Relaxed structures from a DFT study of interstitial H near the interface of Al2O3 on In-terminated InAs(001)

They can include metastable forms and reference structures, such as a clean host or a free molecule. Learned potentials proposed many of the starting structures, and made any amorphous part.

A periodic cell (Al124As80H5In96O208, charge -1), relaxed in HSE06:
513
Lattice="12.2171 12.2171 0 -12.2171 12.2171 0 -0.1269 -0.2775 28.9809" pbc="T T T"
In 3.355 17.871 0.112
In -9.561 12.376 0.319
In 2.577 12.573 0.301
In -5.821 8.95 0.438
In 6.376 8.717 0.47
In -0.138 9.177 0.547
In -6.04 15.229 0.535
In -3.23 6.264 0.579
In -3.059 12.451 0.59
In 9.324 11.747 0.708
In 6.132 15.351 0.738
In -0.252 21.231 0.673
In -3.077 18.369 0.754
As 1.397 4.285 1.449
As 4.459 7.377 1.644
As 1.499 16.761 1.648
As 4.597 19.731 1.695
As -7.793 13.731 1.816
As -1.366 13.974 1.814
As 1.549 10.703 1.872
As -4.629 10.793 1.882
As 10.735 13.605 1.907
As 4.446 13.759 1.914
As 1.473 22.844 1.865
As -1.568 7.617 2.049
As 7.413 10.612 2.012
As -4.675 16.818 2.095
As -4.626 4.73 2.173
As -1.584 19.787 2.347
In 0.101 5.966 3.229
In 2.917 3.087 3.305
In -9.111 9.09 3.292
In 3.074 9.087 3.263
In -0.016 12.283 3.345
In -3.036 3.037 3.396
In -3.093 9.253 3.446
In -6.207 12.245 3.406
In -2.986 15.286 3.429
In 2.961 15.36 3.357
In 0.199 18.257 3.439
In 5.936 6.102 3.471
In -12.181 12.159 3.496
In 5.972 12.282 3.451
In -6.235 6.191 3.568
In 9.021 9.187 3.576
As 1.535 7.562 4.825
As 1.528 1.535 4.948
As 4.434 4.532 4.948
As -1.467 4.561 4.882
As 4.522 10.624 4.907
As -7.67 10.651 4.907
As -1.528 10.751 4.934
As 7.619 13.741 4.932
As -4.619 13.759 4.905
As 1.505 13.779 4.923
As 7.507 7.598 5.005
As -4.617 7.721 4.977
As 10.648 10.697 5.013
As -1.46 16.803 4.961
As 4.479 16.806 5.005
As 1.606 19.88 4.967
In -3.053 6.111 6.396
In -0.027 9.105 6.379
In 3.01 12.209 6.408
In -6.162 15.255 6.445
In -3.057 18.312 6.433
In -0.022 3.039 6.469
In 2.989 6.11 6.485
In -6.13 9.201 6.518
In 6.045 9.168 6.496
In -9.173 12.201 6.455
In -3.107 12.229 6.462
In 9.116 12.234 6.505
In -0.012 15.249 6.49
In 6.075 15.273 6.46
In -0.021 21.342 6.475
In 3.045 18.357 6.563
As 1.494 10.653 7.921
As -1.571 1.553 8.004
As -4.599 4.607 7.964
As 1.471 4.573 8.014
As -1.562 7.615 7.991
As 4.56 7.611 8.003
As -10.719 10.689 7.978
As -4.62 10.725 8.045
As 7.588 10.68 8.015
As -7.665 13.727 8.015
As 4.553 13.71 7.986
As -1.575 13.75 7.994
As -4.622 16.809 7.955
As 1.485 16.803 8.03
As -1.569 19.825 8.025
As -7.597 7.641 8.062
In -0.038 12.177 9.446
In -0.054 -0.012 9.484
In -3.099 3.087 9.515
In 3.023 3.067 9.524
In 6.104 6.101 9.541
In -3.125 9.132 9.54
In 9.093 9.132 9.546
In -9.151 9.202 9.497
In 3.053 9.184 9.468
In -3.089 15.314 9.49
In 3.044 15.283 9.51
In -0.083 6.049 9.558
In -6.093 6.078 9.599
In -6.146 12.233 9.593
In 6.056 12.182 9.553
In -0.059 18.282 9.577
As 1.56 7.596 10.93
As 1.447 1.538 11.017
As -1.563 10.698 10.996
As 10.639 10.694 11.015
As 1.487 13.722 10.984
As -4.617 13.839 11.045
As 7.597 13.757 11.024
As 1.574 19.833 10.969
As -1.609 4.534 11.142
As 4.543 4.598 11.062
As 7.586 7.617 11.135
As -7.703 10.715 11.117
As 4.531 10.657 11.097
As -1.582 16.741 11.135
As 4.557 16.755 11.115
As -4.628 7.632 11.161
In 0.094 9.177 12.38
In 0.098 21.429 12.415
In 9.123 12.244 12.544
In -3.031 12.324 12.49
In -0.121 2.906 12.636
In 3.018 6.152 12.587
In -9.259 12.29 12.573
In 3.02 12.279 12.557
In -0.049 15.124 12.603
In 6.067 15.174 12.638
In -6.116 15.358 12.611
In 3.022 18.349 12.608
In -3.054 6.144 12.716
In 5.941 9.035 12.7
In -6.302 9.07 12.681
In -3.017 18.378 12.676
As -1.273 7.655 13.931
As -4.686 10.828 13.855
As -1.256 19.87 13.95
As 1.499 4.475 14.023
As 7.524 10.736 13.979
As 1.351 10.841 13.978
As -4.652 4.509 14.15
As -10.907 10.883 14.075
As -7.745 13.866 14.121
As 1.54 16.653 14.062
As -4.596 16.83 14.215
As 4.486 7.467 14.307
As 10.665 13.543 14.274
As -1.512 13.606 14.269
As 4.605 13.583 14.251
As 4.461 19.75 14.305
H -4.189 7.737 14.886
In -3.125 9.161 15.087
In 9.177 9.157 15.207
In 2.936 9.394 15.362
In -5.993 12.442 15.379
H -4.048 19.917 15.376
In 0.048 6.006 15.498
In -9.371 9.367 15.453
In 0.049 18.188 15.527
In 3.213 3.376 15.641
In 8.87 14.935 15.571
In -3.147 15.142 15.645
In 3.313 15.424 15.563
In 6.05 11.893 15.837
In -0.279 11.819 15.891
In 11.9 11.854 16.035
In 6.188 17.866 16.091
O -1.226 9.948 16.156
O 7.32 13.653 16.244
O -4.784 13.923 16.207
In -5.984 17.934 16.189
O -1.239 22.176 16.337
O 4.667 10.036 16.373
O 4.179 5.011 16.631
O -1.504 5.363 16.566
O -7.709 10.017 16.596
O 4.199 17.065 16.567
O -1.548 17.593 16.58
O -5.642 7.589 16.78
O 1.567 6.651 16.934
O 6.427 7.627 17.003
O 1.506 18.764 17.016
O -3.805 9.955 17.14
O 1.491 12.137 17.135
Al -7.106 8.432 17.189
O -10.63 12.145 17.237
O 8.279 10.038 17.286
O 2.394 2.616 17.425
O -4.355 5.108 17.365
Al -2.794 6.008 17.446
Al 5.041 8.634 17.394
O 1.799 9.446 17.391
O 2.572 14.762 17.415
O -2.819 7.772 17.529
O -6.409 12.361 17.547
O -4.299 17.4 17.51
O 1.77 21.643 17.47
O -2.825 2.902 17.587
O -0.476 13.684 17.606
Al 3.121 18.053 17.614
Al -2.735 18.281 17.575
O -0.588 1.233 17.678
Al 3.106 5.978 17.68
Al -1.698 9.224 17.684
O -2.726 15.189 17.688
O -2.767 20.057 17.681
O 3.961 19.549 17.766
Al -4.502 8.447 17.89
Al 7.715 8.469 17.923
Al -5.092 13.551 17.904
Al 1.221 13.694 17.913
Al -1.55 21.387 17.875
Al 1.122 1.457 17.991
Al 1.157 7.971 18.046
Al 7.302 13.543 17.985
Al -7.163 10.897 18.117
O 6.095 12.238 18.076
Al 1.282 20.113 18.145
O 3.901 7.518 18.202
Al 1.972 10.938 18.312
O -6.173 9.41 18.412
Al -10.241 10.907 18.409
Al -3.536 11.036 18.509
O 5.963 9.497 18.635
O -1.778 10.751 18.633
Al 8.727 11.063 18.634
O 8.774 12.794 18.599
Al -3.844 3.883 18.652
O -0.466 8.358 18.672
O -3.848 12.673 18.656
Al -3.818 16.095 18.737
Al -1.866 1.911 18.777
Al -1.558 14.417 18.781
O 6.905 15.041 18.844
O -5.323 15.079 18.778
O -0.327 20.519 18.838
O 10.446 10.623 18.867
O 3.524 11.153 18.945
O 2.502 4.88 18.996
Al 5.206 11.082 19.032
O 2.548 17.029 19.026
Al 2.809 3.142 19.094
O -8.617 10.938 19.11
Al 2.917 15.302 19.098
O -2.799 5.459 19.202
O -6.713 17.381 19.317
O -2.686 17.785 19.336
O -4.76 7.458 19.39
O 5.439 17.255 19.448
O 7.549 7.586 19.506
O -0.587 3.272 19.631
O 1.8 7.405 19.553
O 1.639 14.165 19.623
O 2.032 19.567 19.603
O 1.596 1.944 19.678
O -4.048 9.869 19.714
O -11.378 11.446 19.746
O 0.831 11.403 19.732
O -0.476 15.623 19.665
Al -6.459 15.793 19.935
Al -6.106 6.475 20.023
O 8.082 10.105 19.962
Al -0.975 11.455 20.001
O -7.97 14.859 19.992
O -2.941 3.068 20.085
O -0.211 5.943 20.089
Al 6.226 6.495 20.053
O 4.268 14.768 20.123
Al 5.813 15.7 20.091
Al -1.497 4.673 20.223
Al 3.456 7.776 20.175
Al -5.693 9.142 20.232
Al 11.28 11.4 20.194
O -1.517 13.146 20.174
O -2.871 15.421 20.191
O -0.111 18.208 20.339
Al 1.595 5.708 20.371
Al -0.695 7.648 20.357
O -7.106 7.893 20.363
Al 6.558 9.097 20.39
O 10.729 13.08 20.352
Al -1.452 16.932 20.38
Al 1.695 17.859 20.438
O 5.211 7.842 20.507
O -6.399 10.784 20.53
Al -3.422 6.536 20.644
Al -0.58 19.935 20.576
Al 3.379 20.065 20.634
O -2.412 7.979 20.788
O 5.588 10.666 20.802
Al -3.34 18.832 20.751
O -2.337 20.271 20.919
Al 0.457 2.722 20.977
Al -8.099 10.813 21.045
Al 0.542 14.869 20.964
O 2.979 9.263 21.129
O -9.261 9.447 21.248
Al -10.662 12.236 21.241
O -4.965 6.007 21.293
O 3.048 6.393 21.303
Al -3.284 9.606 21.302
O -1.609 10.426 21.322
Al 1.62 11.986 21.274
O -8.929 12.387 21.302
Al -2.324 2.083 21.414
Al -2.359 14.216 21.393
O -4.884 18.258 21.359
O 1.375 4.206 21.453
Al 8.951 9.667 21.469
O -5.677 15.822 21.474
O 1.474 16.329 21.521
O 3.014 18.565 21.514
O -2.311 5.4 21.645
O 10.582 10.475 21.555
O 3.354 12.136 21.568
Al -7.98 13.893 21.587
O 6.648 15.702 21.64
O 5.896 13.194 21.692
Al 4.183 13.748 21.661
O 0.183 8.076 21.791
O -6.29 13.301 21.751
O -2.268 17.665 21.825
O -4.886 8.737 21.885
Al 4.066 10.452 21.931
O 0.304 20.514 21.945
O 7.388 8.744 22.039
O 0.97 13.423 21.986
O 0.89 1.362 22.074
O -3.968 11.092 22.125
Al -5.75 11.615 22.176
O -0.953 14.899 22.225
O 0.786 23.207 22.225
O -1.015 2.823 22.332
Al 1.584 9.104 22.265
O 0.848 10.744 22.277
O 8.259 11.131 22.348
Al 6.557 11.641 22.309
O -3.619 13.717 22.493
O 8.685 13.831 22.544
Al -5.207 14.595 22.641
Al 1.704 21.661 22.562
Al -5.257 5.065 22.738
O -7.289 10.873 22.734
Al 6.955 14.293 22.678
Al 3.896 6.343 22.832
O -8.68 14.941 22.763
Al -5.307 17.292 22.777
Al -0.806 10.661 22.905
O 5.125 5.075 22.998
O 3.77 14.797 22.96
O 5.164 17.278 23.02
Al 3.911 18.539 23.008
Al -0.743 23.025 23.066
Al 1.292 4.511 23.235
O -7.432 7.781 23.189
O 4.794 7.773 23.22
O 5.344 10.773 23.185
O -0.087 5.56 23.335
Al -5.734 8.104 23.346
O -1.407 12.334 23.259
Al 1.393 16.7 23.286
Al -1.998 5.135 23.426
Al 6.496 8.039 23.447
Al -3.357 12.184 23.421
Al -0.082 13.696 23.41
O 0.153 17.924 23.372
Al -0.101 1.605 23.541
O -3.811 4.335 23.512
O 3.013 10.259 23.535
O 10.798 12.436 23.487
O -4.318 16.047 23.534
Al -1.61 17.644 23.463
Al -0.125 7.403 23.621
Al 8.901 12.307 23.56
O 1.69 8.09 23.675
O 1.909 20.323 23.724
Al -7.676 15.829 23.839
Al 0.155 19.798 23.76
O 2.668 5.487 23.919
O -5.075 6.544 23.92
O -9.682 10.422 23.871
O -5.26 12.092 23.937
O 7.064 12.67 23.852
O -0.798 9.272 23.981
O -6.353 14.665 24.047
Al 4.687 15.864 23.955
O -5.002 18.703 24.011
O -1.927 6.797 24.134
O 2.743 17.613 24.068
O 0.859 3.093 24.215
Al -8.162 11.134 24.197
O 6.267 14.989 24.206
O 0.815 15.274 24.167
O -1.676 19.272 24.179
O -0.493 21.701 24.179
Al 4.227 11.183 24.437
O -2.113 16.571 24.817
Al 2.597 9.038 24.892
O -5.645 9.118 24.852
O -3.19 11.227 24.903
O 6.537 8.99 25.002
O 8.889 11.234 25.018
O -7.85 12.641 25.027
O 4.422 12.777 25.049
O 0.618 12.95 24.993
Al 8.305 15.766 25.098
O 0.597 0.824 25.2
O -2.151 4.05 25.192
Al -5.973 13.289 25.2
Al -3.81 15.763 25.226
Al 2.528 21.289 25.15
Al -4.832 10.64 25.34
Al 6.402 13.41 25.38
O 4.342 4.438 25.477
Al 3.261 5.868 25.605
O 0.16 7.433 25.556
O -7.991 10.011 25.615
Al 7.425 10.376 25.614
O -4.297 14.02 25.559
O 4.455 16.694 25.585
Al -5.002 6.26 25.664
O 3.482 7.658 25.674
Al -0.361 9.203 25.736
Al 1.121 14.515 25.742
Al 3.301 18.072 25.747
O 0.538 19.856 25.686
Al 1.224 2.403 25.803
O 1.336 9.965 25.768
O 4.143 10.059 25.79
Al -4.999 18.498 25.815
O 3.51 19.858 25.797
Al -1.761 6.851 25.881
O 8.122 14.152 25.879
Al -1.856 19.134 25.912
Al -0.224 21.519 25.957
Al -7.058 8.404 26.07
O -5.109 16.723 26.097
O 7.194 16.737 26.135
Al 5.103 8.373 26.171
O -0.884 10.844 26.225
Al 0.678 11.601 26.17
O -3.515 6.896 26.305
O 6.389 11.655 26.267
O 1.413 22.321 26.252
O -5.824 11.727 26.355
O -0.881 23.157 26.447
O -6.342 6.891 26.506
Al -11.554 11.763 26.459
Al -8.239 13.457 26.547
Al -1.362 16.254 26.458
O -3.506 19.149 26.474
O 5.77 6.824 26.572
Al -2.543 11.1 26.557
Al 9.649 11.112 26.64
Al 3.967 13.531 26.589
O -9.503 14.538 26.571
O 2.606 14.519 26.555
Al -1.333 3.978 26.74
O -6.711 14.328 26.662
O 5.508 14.392 26.68
Al -6.699 16.113 26.662
O -0.801 17.904 26.737
O -1.684 8.434 26.8
Al 5.608 16.168 26.8
O -1.55 20.626 26.806
O -3.894 9.963 26.862
O -0.067 15.155 26.889
O -2.848 15.478 26.901
O 0.176 3.123 26.984
O -0.88 5.668 26.964
O 2.204 5.651 27.012
O 8.378 9.876 26.996
Al -7.228 10.903 26.987
Al 0.67 6.592 27.086
Al 5.012 10.922 27.132
O 2.239 17.845 27.135
Al 0.717 18.823 27.133
Al -3.695 13.978 27.238
Al -3.406 8.361 27.297
O -2.744 12.537 27.505
Al 8.665 14.004 27.608
O 5.451 9.339 27.73
O -6.827 9.351 27.67
O -8.338 12.059 27.675
O 1.015 12.246 27.716
O -2.167 2.86 27.825
O 4 12.172 27.762
O 9.347 12.379 27.771
Al -3.079 20.729 27.786
O -11.304 12.616 28.02
H -3.028 5.071 28.169
O -7.261 16.41 28.321
O 0.837 7.703 28.355
O 4.984 16.506 28.416
H -0.9 11.152 28.598
H -2.248 17.195 28.634
O 0.767 19.706 28.581
O -4.59 13.869 28.74
In -0.285 2.102 28.799
O -4.136 7.846 28.804
O 7.475 14.073 28.812
In 3.175 5.208 28.949
O -1.572 10.532 28.921
In 0.542 14.356 28.873
O -4.118 19.862 28.948
O -2.121 21.925 28.92
